| crystal | case | functional | remark | mean cation Bader charge in cation plane 7 [e] | mean cation Bader charge in cation plane 8 [e] |
|---|---|---|---|---|---|
| shorted MIM capacitor with a wurtzite GaN(0001) layer and SrIrO3(001) electrodes (IrO2 termination) | 8 cation planes thick, cubic perovskite SrIrO3 strained to fit the film, single domain, planes counted from the interface that the polarization points away from | r²SCAN+rVV10 | not checked against measurements; an electrode reconstructed; an interface reacted | 1.61 | 1.58 |